Calculated properties

At the r2SCAN level, SiGe (F-43m) with Zn on 3.12% of the Si sites (7.3×10²⁰ cm⁻³) (ordered alloy, periodic array of neutral dopants, at the undoped r2SCAN lattice, no spin-orbit coupling) (remark: the same calculation in HSE06 missed its lab check) shows a rigid-band m*$_{opt}$ of the dopant-free host at matched hole concentration of 0.347 m_0 and an unscreened plasma frequency ħω_p (rigid-band model of the undoped host, same hole density) of 2.41 eV.
At the DD-PBE0 on HSE06 geometries level, a pair made of a Cl substitutional on O and a Si substitutional on Al in sapphire (alumina) (charge +1, spin 1/2, about C1 symmetry, nucleus: O with 1 Si at 1.72 Å and 3 Al at 1.89 to 2.15 Å, 1.72 Å from the atom with the most spin) (remark: this charge is never the stable one; the sign means little, as η is near 1) shows a ¹⁷O C$_Q$ of -3.06 MHz.
According to rev-vdW-DF2, an ordered monolayer of the phosphonic acid C11H26NO3P (R-PO(OH)2 → RPO3H* + ½ H2, R = 11-aminoundecyl) on bare Ta(110) (4.35 molecules per nm², 1 per cell) has a no. of gauche bonds in tails of 0 per cell, an average number of molecule–surface bonds of 2 per molecule and an average O–Ta bond length (molecule–surface) of 2.13 Å.
According to ωB97M-V//ωB97X-D3(BJ), the gas-phase dissociative ionization e⁻ + V(vinyl)4 → V(vinyl)3 + C2H3⁺ + 2 e⁻ (remark: not checked against measurements; far from the other functionals) has a thermochemical threshold at 0 K of 10.53 eV.
According to transition-state theory on r2SCAN+rVV10, the etch step (*N)SiF3 + HCl(g) → *NH + SiClF3(g) (HCl breaking the last Si-N back bond; once the site has reacted with 2 HF) on β-Si3N4(0001) with 6.0 F and 6.0 NH per nm² (1.50 nm² cell) (remark: this method missed its lab check on barriers) has a log10 of the forward rate per vacant site (s⁻¹) from the gas at a reactant partial pressure of 1 Torr and 25 °C of -15.1, a log10 of the forward rate per vacant site (s⁻¹) from the gas at a reactant partial pressure of 1 Torr and 250 °C of -7.7, a log10 of the forward rate per vacant site (s⁻¹) from the gas at a reactant partial pressure of 1 Torr and 600 °C of -3.6, a common logarithm of the rate coefficient in s⁻¹ for crossing the barrier from the adsorbed state at 25 °C of -10.7, a common logarithm of the rate coefficient in s⁻¹ for crossing the barrier from the adsorbed state at 250 °C of -1.4 and a common logarithm of the rate coefficient in s⁻¹ for crossing the barrier from the adsorbed state at 600 °C of 3.4.
According to rev-vdW-DF2, SiHI$_2$ on Ni/Si-terminated NiSi(111) with 1.3 iPr-amd nm⁻² preadsorbed (1.54 nm² cell, iPr-amd: N,N'-diisopropylacetamidinate) (remark: this method missed its lab check on clean surfaces) has a formation energy (gas-phase references: HI, SiH$_4$, H$_2$) of -2.56 eV.
At the r2SCAN+rVV10 level, an isolated Al adatom on Ru(0001) under 1.5% biaxial tensile strain shows a nearest-neighbor Ru distance at the saddle point of the minimum-barrier hop of 2.39 Å, a h$_{TS}$ of the easiest hop (zero at the clean surface's outermost atom) of 1.86 Å, a net Bader charge at the saddle point of the lowest-energy hopping path of 1.08 e and a magnitude of the adatom's Hirshfeld magnetic moment (spin only) at the easiest hop's transition state of 0.00 μ_B.
At the r2SCAN+rVV10 level, (Y,Gd):ZrO$_2$, tetragonal P42/nmc, 3.12% Y plus 3.12% Gd cation-site substitution with compensating vacancies on 1.56% of O sites (stress-free, one quasi-random Zr30YGdO63 cell) shows an effective number of nearest neighbors of Y of 7.6, an average first-shell bond length of Y of 2.309 Å, an effective number of nearest neighbors of Zr of 6.8, an average first-shell bond length of Zr of 2.158 Å, an effective number of nearest neighbors of Gd of 7.9 and an average first-shell bond length of Gd of 2.348 Å.
At the HSE06 level, a pair made of a N substitutional and a N substitutional in diamond-cubic germanium [#227] (in its lowest form at each charge) shows a P$_{min}$ (q = 0), lowest principal value of the elastic dipole tensor P$_{ij}$ (P > 0 for expansion) of -27.8 eV, a P$_2$ (q = 0), elastic dipole tensor eigenvalue with P$_1$ ≤ P$_2$ ≤ P$_3$ (positive for expansion) of -27.8 eV and a largest principal value of the elastic dipole tensor in charge state 0 (positive for lattice expansion) of 2.2 eV.
At the TASK level, N_2O≡Sb in place of N_2O≡Si• near the interface of Si$_4$O$_5$N$_2$ on Si(001) (4.1 Å into the amorphous Si4O5N2 from interface 1) (remark: one site in one model; one charge is only metastable; includes a wider rearrangement of the stack; the same calculation in HSE06 missed its lab check) shows a thermodynamic transition level ε(0/-1) relative to the Si valence band maximum of 1.27 eV.
According to TASK, a near-interface hydrogen interstitial in HfO$_2$/SiO$_2$/strained Si$_{0.5}$Ge$_{0.5}$(001) (lattice-matched in plane to Si) (0.6 Å into the amorphous SiO2 from interface 1, the upper (001) face of Si0.5Ge0.5 against SiO2, bonded to 1 Ge + 1 Si at charge +1, bonded to 1 Si at charge -1) (remark: one site in one model; its rebonding leaves an atom further out short of a bond; its depth differs with its charge; the same calculation in HSE06 missed its lab check) has an effective correlation energy U for defect charge q = 0 of -0.02 eV.
According to ωB97X-D3(BJ), the gas-phase ligand-exchange reaction ReCl$_5$ + SiH(CH$_3$)$_3$ → ReHCl$_4$ + SiCl(CH$_3$)$_3$ has a newly formed Re–H bond distance in product 1 of 1.63 Å, a MBO(Re–H) for the new bond in the first product of 0.94, a partial atomic charge (Hirshfeld) on Re in product 1 of 0.43 e, a r(Si–Cl) for the bond formed in the second product of 2.08 Å, a Mayer bond index for the Si-Cl bond formed in the second product of 1.09 and a net charge on Si in the second product from Hirshfeld population analysis of 0.39 e.
According to PBEsol ΔSCF on r2SCAN geometries, Cl on C's site next to interstitial O in 4H-SiC [P63mc] (4H polytype, charge -1, on the C site with 4 Si at 1.89 Å, atom: Cl with 4 Si at 2.08 to 2.55 Å and 1 O at 2.31 Å, part of the defect) (remark: such values missed their lab check, which had only other elements) has a Cl 2p XPS chemical shift vs. Cl on the C site (q = +3) of -3.35 eV.
At the r2SCAN with half a core hole level, an O atom (neighbours Zn at 1.97 Å (which has 5 O), In at 2.06 Å (5 O), In at 2.12 Å (6 O)) in amorphous indium gallium zinc oxide with an atomic ratio of In:Ga:Zn = 1:2:1 (defect-free, quenched sample 7, 1 eV broadening, energy scale calibrated to ZnO's measured peak) (remark: not checked against measurements; a learned potential made the glass) shows a σ$_{peak}$ (O K-edge absorption, 1st of 4 peaks) of 0.83 Mb, a maximum cross-section σ$_{max}$ of O K-edge absorption peak 2 of 4 of 1.00 Mb, an oxygen K-edge X-ray absorption cross section at peak 3 of 4 of 0.79 Mb and an O K-edge XAS intensity at the top of peak 4 of 4 (as a cross section) of 0.48 Mb.
At the r2SCAN+rVV10//rev-vdW-DF2 level, the reaction ZrCp2Cl2* + Al(CH3)2* → ZrCp2Cl* + Al(CH3)2Cl* on Al-terminated D023-ZrAl3(110) (remark: this method puts whole depositions too far uphill) shows an energy of reaction with all species adsorbed separately of -0.52 eV.
According to RPBE on rescaled rev-vdW-DF2 geometries, Zn substituting for one Ru atom in the top layer of the Al/Ru-terminated RuAl(110) surface (remark: the same calculation in rev-vdW-DF2 missed its lab check on pure metals) has a formation energy of substitutional Zn on the Ru site (referenced to the elemental solids) of -0.53 eV and a solute segregation energy (zero at the corresponding site 4.2 Å deep, negative where this site is more stable) of -1.10 eV.
At the r2SCAN level, amorphous indium zinc oxide (2:1 In:Zn) with one O replaced by Cl (charge +1, as a chloride ion, with Cl bonded to In at 2.53 Å, Zn at 2.58 Å, In at 2.76 Å, In at 2.80 Å) (remark: a learned potential made the glass) shows a harmonic frequency of the defect's highest localized mode with the host clamped of 240 1/cm and a Bader charge of that Cl of -0.66 e.
At the RPBE//r2SCAN+rVV10 level, the etch step *Al + *NH2 + HCl(g) → *Al-Cl + NH3(g) (HCl turning NH2 into NH3; once the site has reacted with 1 HCl) on AlN(10-10), with one OH on each top Al and one H on each top N (0.93 nm² cell) (remark: not checked against measurements; the surface is metastable, as it has a lower form) shows an E$_{ads}$ of the reactant (negative if bound) of -0.01 eV.
According to HSE06, a pair made of a Ti substitutional on Hf and the Hf vacancy in zircon-type hafnium silicate (charge -1, spin 1/2, about C1 symmetry, nucleus: O with 1 Si at 1.63 Å and 2 Hf at 2.11 to 2.33 Å, 2.69 Å from the atom with the most spin) (remark: this charge is never the stable one) has an isotropic hyperfine interaction with the oxygen-17 nucleus of -8.37 MHz, an A$_{dip}$(¹⁷O) (A∥ = A$_{iso}$ + 2A_dip) of -7.10 MHz, a ¹⁷O C$_Q$ of 3.05 MHz, a η of 0.84, a local spin population from Voronoi analysis of 0.038 electrons and a local s-channel spin population (PAW-sphere projection) of 0.001 electrons.
At the rev-vdW-DF2 level, CH2CHCHCH2 adsorbed on Hf/N-terminated HfN(100) (remark: this method missed its lab check) shows an adsorption energy E$_{ads}$ (negative = bound) of -2.38 eV and a reaction energy of formation from gaseous CH$_4$ and gaseous H$_2$ of 2.39 eV.
At the ωB97M-V/SMD//B3LYP-D4 level, the first transition state for Zr-O bond cleavage by F⁻ in the ZrO$_2$ cluster model Zr(OH)$_2$F-OZr(OH)$_3$ in water (3 further explicit waters, etchant at 1 mol/L, a path on which the metal first binds the new group; at this point: Zr-F forms) shows a Wiberg index of the scissile Zr–O bond to the leaving group of 0.46, an IAO net charge q(Zr) of the central atom of 1.82 e, an intrinsic atomic orbital (IAO) charge of the departing oxygen of -0.83 e and a forming-bond Zr–F Wiberg index of 0.04.
According to r2SCAN+rVV10, zinc blende GaN with Li on 8.33% of the cation sites and P on 8.33% of the cation sites (stress-free, one quasi-random Ga40Li4P4N48 cell) has a volume/cation of 22.08 Å3.
At the RPBE+D4 level, Zn solute at the Mo(110)∥BLG coincidence-lattice interface (one solute atom per 1.12 nm², matched at 16:22 surface cells, rotated by 6.2°, graphene strained by -0.1% and -2.6%) (remark: not checked against measurements; an idealized interface, with no sites tried inside the graphene; its dispersion energy is unsure; its electronic state is unsure) shows an E$_{seg}$ at the most favorable segregation site, relative to a substitutional site in bulk Mo (negative if bound) of -0.89 eV.
According to harmonic transition-state theory on RPBE//rev-vdW-DF2, the reaction Ni(Cp)* + H* → Ni* + CpH* on Ni(111) (remark: the saddle is only one stage's, and another may be higher; DFT didn't follow the whole path) has a log10(k$_f$/s⁻¹) at 200 °C, per site at unit coverages of -7.2, a log10(k$_f$/s⁻¹) at 300 °C, per site at unit coverages of -3.8, a log10(k$_f$/s⁻¹) at 400 °C, per site at unit coverages of -1.5 and a log10 of the reverse rate constant in s⁻¹ at 300 °C, per site at unit coverages of 8.8.
At the harmonic transition-state theory on RPBE//rev-vdW-DF2 level, *Al(C$_2$H$_5$)$_3$ → *Al(C$_2$H$_5$)$_2$ + *C$_2$H$_5$ on IrAl(110) (Al/Ir-terminated, Ir precoverage 15.6 nm⁻²) (1.02 nm² cell) (remark: a bond is so stretched that an adsorbate may be little more than its pieces; an adsorbed state may be short-lived; it may split as it lands; no saddle, as the path falls straight to the products; may be too fast, as any rise to the separated fragments isn't counted) shows a log10 of the forward rate coefficient in s⁻¹ at 200 °C of 11.5, a log10 of the forward rate coefficient in s⁻¹ at 300 °C of 11.5 and a log10 of the forward rate coefficient in s⁻¹ at 400 °C of 11.6.
According to HSE06, an Cl-decorated regular Si-Si bond near the Si(001)/nitrided SiO$_2$ interface (1.2 Å into the Si from interface 1) (remark: one site in one model) has a net spin polarization N↑ − N↓ in charge state +1 of 0.00 μ_B, a d(Cl–Si), shortest bond of the Cl atom, q = +1 of 2.126 Å and an atomic charge of Cl in the intrinsic atomic orbital basis, charge state +1 of -0.23 e.
According to LDA, vacancy-compensated Y-doped rocksalt ZnO (Y on 8.33% and vacancies on 4.17% of all cation sites) (stress-free, one quasi-random Zn42Y4O48 cell) (remark: not checked against measurements) has an a of 4.265 Å.
At the LDA level, polar orthorhombic (Pca21) ZrO2 with Zn on 3.12% of the cation sites and compensating vacancies on 1.56% of the O sites ((001) film at +2% biaxial strain, one quasi-random Zr31ZnO63 cell, single domain, axis 1 the long one and 3 along the polarization as counted from fluorite) (remark: not checked against measurements) shows a piezoelectric coefficient e$_{33}$ of -2.14 C/m2, a piezoelectric coefficient e$_{31}$ of -2.11 C/m2, a piezoelectric coefficient e$_{32}$ of -1.91 C/m2, a piezoelectric coefficient e$_{15}$ of -0.37 C/m2 and a piezoelectric coefficient e$_{24}$ of 0.61 C/m2.
According to r2SCAN+rVV10, GaN(0001) with 75% of the surface Ga atoms terminated by OH and 25% by H$_2$O, after adsorption of 3.8 HCl/nm² (1.05 nm² cell) (remark: a rebuilt layer, which a real surface needn't reach; the polar slab has an unscreened field; the starting surface has a lower form) has an average Bader charge on added H atoms coordinated to 1 N of 0.41 e.
At the r2SCAN+rVV10 level, the etch step *Ga + *OH + HI(g) → *Ga-I + H2O(g) (HI turning OH into H2O) on hydroxylated β-Ga$_2$O$_3$(010) slab with a terminal OH density of 5.8 nm⁻² and a bridging OH density of 5.8 nm⁻² (1.37 nm² cell) shows an outward surface dipole change per cell from before to after the step, with any gas-phase product removed of -0.39 e Å.
According to PBEsol on HSE06 geometries, a pair made of a B substitutional on Si and a Na interstitial in alpha-quartz silica (charge +1, spin 1/2, about C1 symmetry, nucleus: Na with 6 O at 2.20 to 2.62 Å, part of the defect, 2.26 Å from the atom with the most spin) (remark: not fully relaxed) has a ²³Na quadrupolar coupling constant C$_Q$ of -3.79 MHz and a local spin population from Voronoi analysis of -0.001 electrons.
At the r2SCAN level, an O atom (bonded to 1 In and 3 Zn; 3.14 Å from the defect) at an O vacancy holding two H (charge +2; as one H on metal and a hydroxyl; the missing O was bonded to 1 In and 3 Zn; nearest metals Zn at 1.7 Å, In at 1.9 Å, Zn at 2.2 Å, Zn at 2.7 Å and In at 3.3 Å) in a-InZnO (In:Zn = 1:2) (remark: such values missed their lab check; a learned potential made the glass) shows an oxygen-17 quadrupolar coupling C_Q of -1.47 MHz and a quadrupole asymmetry parameter η of 0.26.